BePu2Si3 in Fmmm by DFT-r2SCAN -> modulus of rigidity 81 GPa, modulus of elasticity 189 GPa
defect chalcopyrite Al2CdTe4 in I-4 by DFT-r2SCAN -> modulus of rigidity 18 GPa, modulus of elasticity 44 GPa
Y2MnOs3 in P63/mmc by DFT-r2SCAN -> modulus of rigidity 48 GPa, modulus of elasticity 132 GPa
Sn7Co2La3 in Cmmm by DFT-PBEsol -> modulus of rigidity 43 GPa, modulus of elasticity 110 GPa